Simulation summary

DFT (PBEsol) gives the Co5Si (110) surface (space group P4/mmm) (slab thickness = 5.4 Å) an electron work function of 4.87 eV.
r2SCAN meta-GGA predicts that the SrZrPd2 (110) surface (space group P4/mmm) (slab thickness = 7.2 Å) has an electron work function of 2.96 eV.
DFT (PBEsol) gives the (110) surface of IrCuAl2 (space group Cmme) (6.4 Å film) an electron work function of 4.83 eV.
r2SCAN meta-GGA predicts that the PdNi2Al3 (110) surface (space group P4/mmm) (slab thickness = 6.2 Å) has an electron work function of 4.81 eV.
HSE06 hybrid DFT gives the (10-10) surface of ReO3 (space group P6/mmm) (12.3 Å film) an electron work function of 6.88 eV. When ReO3 (Pm-3m) is measured, the work function is 6.75 eV (polycrystalline thin film).
r2SCAN meta-GGA predicts that the (110) surface of MgLa4Cu (space group P4/mmm) (10.4 Å film) has an electron work function of 2.89 eV.
HSE06 hybrid DFT predicts that the MnNiSn (11-20) surface (space group P63/mmc) (slab thickness = 4.3 Å) has an electron work function of 4.37 eV.
DFT-LDA gives the (11-20) surface of Po (space group R-3m) (11.9 Å film) (remark: doubtful) an electron work function of 4.65 eV.
r2SCAN meta-GGA gives the (0001) surface of Ta2Mo5 (space group R-3m) (6.4 Å film) an electron work function of 3.96 eV.
HSE06 hybrid DFT predicts that a (100)-oriented film of IrSn4 (thickness ≈ 13 Å, Pb substituted for the outermost Sn) has an electron work function of 3.88 eV.
DFT (PBEsol) predicts that the PdAgO2 (001) surface (space group P2/m) (slab thickness = 8.4 Å) has an electron work function of 5.58 eV.
HSE06 hybrid DFT gives a (110)-oriented film of Mg4ZnGa (thickness ≈ 12 Å, Si substituted for the outermost Ga) (remark: doubtful) an electron work function of 3.84 eV.
DFT (PBEsol) predicts that the Ti4W (010) surface (space group P21/m) (slab thickness = 4.6 Å) has an electron work function of 4.45 eV.
HSE06 hybrid DFT predicts that the Hf5SnSb2 (101) surface (space group I4/mcm) (slab thickness = 7.5 Å) has an electron work function of 3.87 eV.
HISS predicts that the RuNi4Al5 (100) surface (space group C2/m) (slab thickness = 11.8 Å) has an electron work function of 4.20 eV.
HSE06 hybrid DFT predicts that Br substituting for Te (next to 1 V and 2 Zr) in a sheet of ZrVTe4 (1 in 24) (remark: doubtful: this k-mesh is coarse for a metal) has an electron work function of 5.20 eV.
rev-vdW-DF2 gives the Pd3Ag2Sn (001) surface (space group P2/m) (slab thickness = 20.8 Å) an electron work function of 4.87 eV.
HSEsol gives a (110)-oriented film of MoIr (~10 Å thick ({100} of the parent cubic lattice), outermost Ir replaced by Rh) an electron work function of 4.44 eV.
r2SCAN meta-GGA gives the Mo5Ir4Rh (110) surface (space group P4/mmm) (slab thickness = 5.8 Å) an electron work function of 4.64 eV.
HISS gives the (110) surface of Fe5O8 (space group C2/m) (14.3 Å film) (remark: doubtful: this k-mesh is coarse for a metal) an electron work function of 6.46 eV.
rVV10 gives the Rb2TcBr2I4 (001) surface (space group C2/m) (slab thickness = 12.6 Å) an electron work function of 5.26 eV.
vdW-DF3-opt1 gives the (10-10) surface of Sc3CoAl3Sn2 (space group P-62m) (6.0 Å film) an electron work function of 4.13 eV.
HSE06 hybrid DFT predicts that the Ta3Mo (010) surface (space group Immm) (slab thickness = 6.9 Å) has an electron work function of 4.90 eV.
r²SCAN+D3(BJ) predicts that the V3Cu (010) surface (space group Cmmm) (slab thickness = 5.8 Å) has an electron work function of 4.53 eV.